Calculated properties

r²SCAN predicts that LuIn2 (P6/mmm) has a bulk modulus B0 of 68 GPa.
GGA-PBEsol predicts that Ca4Zr3O10 (I4/mmm) (at 2 gigapascals) has a computed band gap of 3.08 eV.
PET-OMat-S (machine-learned potential) gives In4SnC2Se (P-6m2) a softest optical mode frequency at q = 0 (negative if unstable) of 32.29 1/cm.
r²SCAN gives CaCoRuGe2 (I-4m2) (+2.4% strain applied along the [001] axis) a mean ε_trans of -0.634 %.
MACE-MPA-0 (machine-learned potential) gives CeIr3B (Pm-3m) ((001) in-plane biaxial strain of -2.4%) an average volume per atom of 15.1 Å³ per atom.
r²SCAN predicts that ordered MgGeAs1.5P0.5 (C2) has a directionally averaged hole effective mass (harmonic mean) of 0.227 m_0.
HSE predicts that Au4Li3 (Immm) has an average volume per atom of 15.7 Å³ per atom.
r²SCAN+rVV10 gives Fe2Ni9Pb (P4/mmm) an average volume per atom of 11.6 Å³ per atom.
optB88-vdW gives PbFBr (C2/m) a computed smallest direct gap of 3.385 eV.
PET-OMAD-S (machine-learned potential) gives Ca4Pd2Au (R-3m) a softest optical mode frequency at q = 0 (negative if unstable) of 54.72 1/cm.
GGA-PBEsol predicts that MgMnSe2 (P-4m2) ((001) in-plane biaxial strain of +2%) has an a of 4.249 Å, a cell length c of 5.645 Å, a density of 3.865 g/cc, a mean nearest-neighbor separation of 2.537 Å, a shortest bond length from Mn to its first coordination sphere of 2.523 Å and a longest Mn–neighbour distance in the first coordination sphere of 2.523 Å.
GGA-PBEsol predicts that MgTi2TaO6 (R3) ((0001) in-plane biaxial strain of +1.6%) has an average volume per atom of 10.7 Å³ per atom.
r²SCAN gives C6H12CuN2O8 (P-1) a net magnetic moment μ of 0.03 μB/atom.
MACE-MPA-0 (machine-learned potential) predicts that RePd4Ag (Pmmm) has a polycrystalline shear modulus in the Voigt-Reuss-Hill approximation of 69.19 GPa, a Young's modulus (Voigt–Reuss–Hill average) of 182.7 GPa, a Voigt-Reuss-Hill Poisson ratio ν_VRH of 0.320, a polycrystalline longitudinal sound velocity of 4.513 km/s, a vt (polycrystal) of 2.322 km/s and a θD from elastic constants of 310.3 K.
r²SCAN gives LaNi2TaO6 (R3) a bulk modulus B0 of 147 GPa.
SevenNet-l3i5 (machine-learned potential) predicts that CoPtPdNi5 (P4/mmm) (under uniaxial strain of +1% in the [110] direction, other dimensions fixed) has an E_strained − E_unstrained of 1.112 meV per atom and an axial stress under uniaxial loading (tensile positive) of 2.880 GPa.
HSE gives ordered Mg2Si0.5Ge0.5O4 (F-43m) (ε_biax = +1.5% in the (001) plane, all other strains zero) a computed smallest direct gap of 5.719 eV and a ⟨σ∥⟩ (tension positive) of 6.074 GPa.
GGA-PBEsol gives CsMnO2 (Fd-3m) (remark: without LO-TO splitting) a maximum zone-center phonon frequency (no LO-TO splitting) of 612 1/cm.
GGA-PBEsol predicts that Ti2Sn (P63/mmc) (+1.2% [1-100]/[0001] shear strain) has an E_strained − E_unstrained of 0.428 meV per atom and a shear stress σs of 0.645 GPa.
GGA-PBEsol gives GdAu2Si2 (P4/nmm) a density of 10.95 g/cc, a mean nearest-neighbor separation of 2.614 Å, an a of 4.289 Å, a cell length c of 10.02 Å and an average distance from the Gd site to its 18 nearest neighbors of 3.338 Å.
r²SCAN+rVV10 gives BaIrPtO6 (P312) (remark: doubtful: it includes the strain energy of another functional's geometry) an E_form of -1.34 eV atom⁻¹.
r²SCAN gives MgNiGa5 (P4/mmm) an elastic constant C33 of 111.3 GPa, an elastic constant C44 of 3.46 GPa and a Voigt-Reuss-Hill Poisson ratio ν_VRH of 0.421.
PET-OMat-S (machine-learned potential) predicts that Y2Mn3CoSi4 (P-4m2) has a polycrystalline shear modulus in the Voigt-Reuss-Hill approximation of 72.03 GPa, a Young's modulus (Voigt–Reuss–Hill average) of 181.2 GPa, an elastic constant C11 of 201.8 GPa, an elastic constant C12 of 94.31 GPa, an elastic constant C13 of 88.52 GPa and an elastic constant C33 of 178.8 GPa.
GGA-PBEsol gives cubic lead zirconium oxide an E_form of -2.52 eV atom⁻¹.
r²SCAN-L predicts that SnPt2S3Se3 (Cm) has an electron effective mass of 0.31 m_0.
r²SCAN gives Cu2VGaO4 (P-6m2) an E_form of -1.67 eV atom⁻¹.
r²SCAN-L gives CoPt (R-3m) (at 10 gigapascals) a net magnetic moment μ of 1.05 μB/atom. In the lab, CoPt (CuAu type, P4/mmm) at ambient pressure shows a saturation moment per atom of 1 μB (0 K, ordered state).
HSE12 predicts that Co6Zn3Al2Ga (Cmmm) (constrained to the Ir6Zn3Al2Ga lattice) has an average DOS within approximately ±0.4 eV of the Fermi level of 0.287 states/eV per atom.
HSE predicts that Pb4Zr3TiO12 (P4/mmm) (at 2 GPa) has a computed band gap of 2.97 eV.
WC gives K5AuO2Se (P4/mmm) (remark: doubtful: it includes the strain energy of another functional's geometry) an E_form of -1.08 eV atom⁻¹.
GGA-PBEsol predicts that TiNbRu2Co2 (Imm2) ((010) in-plane biaxial strain of +2.25%) has an average volume per atom of 13.9 Å³ per atom.
r²SCAN predicts that Na2PtO3 (C2/m) has an electron effective mass of 1.24 m_0.